Simulation summary

[optB88-vdW] trigonal HfW₂Si₂C₅ (space group P3m1): electronic DOS in a window of about ±0.2 eV centered on the Fermi energy = 0.551 states/eV per atom
[MS0] triclinic Mo₃ZrS₄Se₂Te₂ (space group P1) (remark: doubtful: it includes the strain energy of another functional's geometry): ΔE_f = -0.71 eV atom⁻¹
[TM] monoclinic PbK₂SeTe (space group P2₁/m): m_h* (harmonic average over directions) = 0.640 m_e
[revM06] tetragonal Tl₂SeBr₆ (space group I4/m) (remark: doubtful): mean atomic volume = 31.5 Å³/atom
[HSE06] ZrAu2Ga (space group Fm-3m), on the lattice of ZrCu2Ga (remark: doubtful): Fermi velocity averaged over the Fermi surface = 9.049 10⁵ m/s
[r²SCAN+rVV10] monoclinic Cu₃Pd₂ (space group C2/m): calculated energy gap = 0.00 eV
[WC] orthorhombic Cu₃Pt (space group Pmmm): calculated energy gap = 0.00 eV; vs lab value: Cu3Pt (disordered fcc (A1), Fm-3m): band gap = 0 eV (metallic, no gap)
[r2SCAN] rhombohedral molybdenum(III) oxide (Mo₂O₃) (space group R3̄c) (remark: without LO-TO splitting): highest-frequency Γ mode without LO–TO splitting = 722 1/cm